At the PET-OMat-S (machine-learned potential) level, an atomically thin sheet of HfZrTa2Se8 shows an in-plane ⟨Y2D⟩ of 72.89 N/m and a mixing enthalpy ΔH_mix with respect to HfTaSe4 and ZrTaSe4 in the same 2D structure of 0.043 meV atom⁻¹. According to BLYP, the (110) ScBN2 surface (No. 12) (7.8 Å slab) has an electron affinity χ of 2.26 eV. At the PBEsol level, the (110) YCu2Er surface (No. 225) (4.8 Å slab) shows a work function Φ of 2.98 eV. According to HSEsol, an atomically thin sheet of WTe2 has a calculated width of the largest electronic gap close to EF of 1.538 eV and a calculated E_LUMO − E_HOMO of 1.538 eV. At the rev-vdW-DF2 level, an atomically thin sheet of MnPtS4 (No. 10) (1L) shows a harmonic average of the effective mass of holes over crystal directions of 0.632 m_0 and a maximum local spin moment of 2.906 μB. According to vdW-DF2, the (11-20) surface of Sc3C2F (P-3m1) (6.6 Å film) has an electron affinity χ of 2.27 eV. At the WC level, the point defect Va_{Ba}⁰ in beta-BaFe2S4 (28 atoms per supercell) shows a total spin magnetic moment of the cell of 0.003 μB and a maximum local spin moment of 2.408 μB. At the LDA level, the (110) TiSnS4 surface (No. 74) (5.1 Å slab) shows a surface energy σ of 0.51 J/m^2. At the AM05 level, the (10-10) NbMo2 surface (No. 164) (7.9 Å slab) (remark: doubtful: the cells may differ in a second way, such as a distortion that only some of them made, so their differences needn't come from the stated change) shows a surface energy σ of 2.78 J/m^2. According to r²SCAN, S substituting for Br in Na4PBr (R-3m) (1 in 4) (remark: doubtful: the moment doesn't fit the electron count, so bands are partly filled on this k-mesh) has a total spin magnetic moment of the cell of 0.748 μB and a maximum local spin moment of 0.096 μB. At the PBE level, the (10-10) lonsdaleite Si surface (d_slab = 6.6 Å, hydrogen termination) shows an ionization potential (IP) of 4.63 eV. At the HSE06 level, the (110) YScN2 surface (No. 123) (11.7 Å slab) shows an electron affinity χ of 2.73 eV. At the PET-MAD-S 1.6 (machine-learned potential) level, AlIn3 (I4/mmm) shows a cell volume per atom of 23.5 A^3/atom. At the revTPSS level, BaSrF2Cl2 (No. 74) shows a calculated energy band gap of 5.80 eV. At the WC level, the point defect Va_{P}⁰ (site 3 of 4) in Ga5AlP4As2 (No. 156) (36 atoms per supercell) (remark: doubtful) shows a total spin magnetic moment of the cell of 0.250 μB and a maximum local spin moment of 0.022 μB. At the PBE+D3(BJ) level, TiPtSe4 (No. 164) shows a cell parameter a of 3.637 Å and a lattice parameter c of 10.82 Å.